{"compound": "corundum (Al2O3)", "system": "Ga replacing Al (GaAl), charge -2, Ga relaxed off the site", "method": "HSE", "Ga–O distance for the 3 nearest O atoms among the neighbors of Ga and of its initial site [Å]": 2.09, "Ga–O stretching force constant for the 3 nearest O atoms among the neighbors of Ga and of its initial site [eV/Å²]": 4.1, "Ga–O distance (4th to 6th nearest O among the neighbors of Ga and of its initial site) [Å]": 2.50, "Ga–O bond-stretching force constant (4th to 6th closest O atoms among the neighbours of Ga and of its original site) [eV/Å²]": 0.7}